Computed values

We ran r²SCAN on Ca3Ir4Ge4 (I-43m) and found that its V_zz(Ca) is -6.47 ×10²¹ V/m², its Ca-site field-gradient asymmetry parameter is 0.00, its Ca NQCC (absolute value) is 6.38 MHz, its position of the highest-frequency peak in the calcium NQR spectrum is 1.37 MHz, its V_zz(Ge) is -13.7 ×10²¹ V/m² and its Ge-site field-gradient asymmetry parameter is 0.00.
When Rb2Na2IrO4 (P21/c) is calculated with r²SCAN, the bulk modulus B is 48 GPa.
We ran r²SCAN on NiGa4Al (I4/mcm) and found that its mean atoms-in-molecules (AIM) basin volume for Ni is 16.1 Å³, its mean atoms-in-molecules (AIM) basin volume for Ga is 17.0 Å³ and its mean atoms-in-molecules (AIM) basin volume for Al is 9.1 Å³.
When Y4Ga2Ge5 (P2/m) is calculated with r²SCAN, the Ge 4s PDOS per atom integrated over occupied states is 1.4, the Ge 4s-band center vs. E_F (occupied states) is -8.66 eV, the Ge 4p PDOS per atom integrated over occupied states is 2.8 and the Ge 4p-band center vs. E_F (occupied states) is -3.08 eV.
When LuNi2B2C (I4/mmm) is calculated with r²SCAN, the V_zz(Lu) is 16.5 ×10²¹ V/m², the Lu-site field-gradient asymmetry parameter is 0.00, the Lu NQCC (absolute value) is 1391 MHz, the position of the highest-frequency peak in the lutetium NQR spectrum is 298 MHz, the V_zz(Ni) is 2.32 ×10²¹ V/m² and the Ni-site field-gradient asymmetry parameter is 0.00.
When NiTaO4 (P2/c) is calculated with r2SCAN+U, the Ta NQCC (absolute value) is 1167 MHz and the position of the highest-frequency peak in the tantalum NQR spectrum is 243 MHz.
When YTaFe (P4/nmm) is calculated with r²SCAN, the mean atoms-in-molecules (AIM) charge on Y is 1.42 e, the mean atoms-in-molecules (AIM) charge on Ta is 0.39 e and the mean atoms-in-molecules (AIM) charge on Fe is -1.80 e.
When CaCeReH6 (F-43m) is calculated with r²SCAN, the mean atomic volume is 11.1 Å³ per atom.
When Cu6Ag (I4/mmm) is calculated with r²SCAN, the optical dielectric constant (real part, 633 nm) is -11 and the ε″(633 nm) is 7.5.
We ran r2SCAN+rVV10 shifted to the HSE06 gap on CuBrCl (Cmc21) and found that its static refractive index n(0) is 2.23, its high-frequency dielectric constant is 4.99, its refractive index at a wavelength of 589 nm is 2.63, its optical anisotropy Δn in the long-wavelength limit is 0.718, its 589 nm birefringence is 1.365 and its E_onset (direct absorption, α = 1/μm) is 2.45 eV.
We ran r²SCAN on Pd4Ag3Au (I4/mmm) and found that its reflectance at 450 nm is 50 %, its reflectance at 550 nm is 54 %, its reflectance at 633 nm is 59 % and its reflectance at 650 nm is 60 %.
We ran r²SCAN on CaYAuIn (P4mm) and found that its wavelength of the reflectance dip is 520 nm and its reflectance at the dip is 49 %.
When Ba2Pd4AlSn (P-3m1) is calculated with r²SCAN, the spectral width of the indefinite-permittivity range is 0.16 eV and the mean ε2 over 800–2500 nm (interband only, no Drude term) is 14.
When YHf2Zn9 (R-3m) is calculated with r²SCAN, the shortest Zn–Zn bond length is 2.54 angstrom, the nearest-neighbour bond length d(Hf–Zn) is 2.97 angstrom and the nearest-neighbour bond length d(Y–Zn) is 3.01 angstrom.
We ran r²SCAN on NASICON-type CdZr4(PO4)6 and found that its nearest-neighbour bond length d(P–O) is 1.52 angstrom, its nearest-neighbour bond length d(Zr–O) is 2.01 angstrom and its nearest-neighbour bond length d(Cd–O) is 2.37 angstrom.
We ran r²SCAN on stannite Cu2ZnGeS4 and found that its Zn NQCC (absolute value) is 6.42 MHz, its position of the highest-frequency peak in the zinc NQR spectrum is 1.93 MHz, its V_zz(Ge) is 0.53 ×10²¹ V/m², its Ge-site field-gradient asymmetry parameter is 0.00, its Ge NQCC (absolute value) is 2.50 MHz and its position of the highest-frequency peak in the germanium NQR spectrum is 0.417 MHz.
When Ag4Zn4Ga (I4/mmm) is calculated with r²SCAN, the Ga 4p PDOS per atom integrated over occupied states is 2.9 and the Ga 4p-band center vs. E_F (occupied states) is -3.72 eV.
When CaCo5As3 (Cmcm) is calculated with r²SCAN, the Co 3d PDOS per atom integrated over occupied states is 7.9, the Co 3d-band center vs. E_F (occupied states) is -1.99 eV, the As 4s PDOS per atom integrated over occupied states is 1.6, the As 4s-band center vs. E_F (occupied states) is -12.42 eV, the As 4p PDOS per atom integrated over occupied states is 3.9 and the As 4p-band center vs. E_F (occupied states) is -4.75 eV.
We ran r2SCAN shifted to the HSE06 gap on Sr4BiPt4O11 (P-1) and found that its refractive index at 589 nm nearly normal to the ab plane is 2.21, its RI at 589 nm (vibration direction 8° from b) is 2.65 and its n (λ = 589 nm, E nearly ⊥ bc) is 2.79.
When RbCaPuBr6 (P-31c) is calculated with r2SCAN+rVV10, the nearest-neighbour bond length d(Ca–Br) is 2.88 angstrom, the nearest-neighbour bond length d(Pu–Br) is 2.88 angstrom and the nearest-neighbour bond length d(Rb–Br) is 3.37 angstrom.
When C10H9BrClNO2 (P21) is calculated with r2SCAN with spin–orbit coupling, the spin-orbit-induced spin splitting in the valence band is 0.00 meV and the magnitude of the conduction-band spin splitting is 0.00 meV.
We ran r²SCAN on MgNi2In2 (Pmmn) and found that its wavelength of the reflectance dip is 510 nm and its reflectance at the dip is 38 %.
When Ta2NbSi6 (C222) is calculated with r²SCAN, the L* is 76, the CIELAB a* is -3, the color parameter b* is -3 and the CIELAB chroma is 4.
We ran r²SCAN on Cs2Li14Pb3O14 (Immm) and found that its bulk modulus B is 81 GPa.